{"compound": "a-SiO₂ with a surface OH coverage of 4.1 per nm²", "system": "reaction O-H* + Ru(EtCp)2 → O-Ru(EtCp)* + EtCpH (Ru(EtCp)2 = bis(ethylcyclopentadienyl)ruthenium) at a full inhibitor layer of (3-aminopropyl)triethoxysilane (bound by APTES + H* → SiC7H18NO2* + C2H6O; 1.4 per nm²), less one molecule per cell,, supercell area of 1.45 nm²", "method": "optB88-vdW//r2SCAN+rVV10", "remark": "not checked against measurements; one patch of a glass that a learned potential made; the slab has a lower form", "transition-state energy (relative to the separated reactants) [eV]": 0.81, "activation barrier (from the adsorbed state) [eV]": 2.30, "reaction energy (from the separated reactants to the adsorbed products) [eV]": -0.14, "reaction energy (from the separated reactants to the separated products) [eV]": 1.50}
{"compound": "an isolated pair of neutral Tc and Pb atoms", "system": "lowest electronic state found, relative to the separate atoms", "method": "scalar-relativistic ωB97M-V", "remark": "not checked against measurements", "interaction energy (0.9 Å apart) [eV]": 465.9, "interaction energy (1 Å apart) [eV]": 294.8}
{"compound": "interstitial H in non-crystalline In-Zn oxide of metal ratio In:Zn = 1:5", "system": "site average, EF at the conduction-band edge, referenced to ½H₂", "method": "HSE06", "remark": "a learned potential made the glass; not checked against measurements", "formation energy (charge +1) [eV]": -0.85, "formation energy (charge -1, counting only the hydride at -1) [eV]": 1.11}
{"compound": "Mo3B2", "space_group": "P4/mbm", "method": "r2SCAN + Boltzmann transport", "remark": "this method missed its lab check", "phonon-limited resistivity at 673 K (along a) [μΩ cm]": 48.0, "phonon-limited resistivity at 673 K (along c) [μΩ cm]": 71.3, "phonon-limited resistivity at 673 K (averaged over directions) [μΩ cm]": 53.9}
{"compound": "amorphous In-Ga-Zn oxide (In:Ga:Zn = 1:3:6)", "system": "Zn atom (neighbours O at 1.92, 2.00 and 2.07 Å; nearest metal Ga at 2.89 Å; 1.8 Å from the defect) with the most spin in its sphere at an O vacancy (charge +1; the missing O was bonded to 1 In, 1 Ga and 2 Zn; nearest metals Zn at 1.8 Å, Zn at 1.9 Å, Ga at 2.3 Å, In at 2.5 Å and Zn at 2.8 Å)", "method": "r2SCAN", "remark": "a learned potential made the glass; this form is never the stable one in HSE06", "net s spin on the atom (in its PAW sphere) [electrons]": 0.063, "net p spin on the atom (in its PAW sphere) [electrons]": 0.051, "net d spin on the atom (in its PAW sphere) [electrons]": 0.001}
{"compound": "single gas-phase pair of neutral Tc and In atoms", "system": "most stable electronic state found, plus sign indicates excess positive charge on the In side", "method": "scalar-relativistic r2SCAN", "dipole moment (0.8 Å apart) [D]": -5.18, "dipole moment (0.9 Å apart) [D]": -5.83, "dipole moment (1 Å apart) [D]": -6.38, "dipole moment (1.1 Å apart) [D]": -6.13, "dipole moment (1.2 Å apart) [D]": -5.18, "dipole moment (1.3 Å apart) [D]": -4.17}
{"compound": "θ-CuAl₂(001), Al-terminated: cyclo[CCH₂CHCHCHCHCH₂CH]* → cyclo[CCH₂CHCHCHCHCHCH]* + H*", "method": "harmonic transition-state theory on RPBE//rev-vdW-DF2", "log10 of the forward rate constant in s⁻¹ (200 °C)": -0.4, "log10 of the forward rate constant in s⁻¹ (300 °C)": 1.8, "log10 of the forward rate constant in s⁻¹ (400 °C)": 3.4, "log10 of the backward rate constant in s⁻¹ (300 °C, per site at unit coverages)": 5.0}
{"compound": "H-atom loss on electron ionization of gaseous C₂H₃ (products: CH₂C⁺ + H + 2 e⁻)", "system": "parent molecule: vinyl radical", "method": "B2GP-PLYP-D3(BJ)//ωB97X-D3(BJ)", "remark": "not checked against measurements", "thermochemical threshold energy at 0 K [eV]": 14.62}